DFT results

| Formula | Space group | Theory | Volume [Å³/atom] |
|---|---|---|---|
| Ge$_{3}$Pt$_{12}$Si | Cm | PBEsol | 15.0 |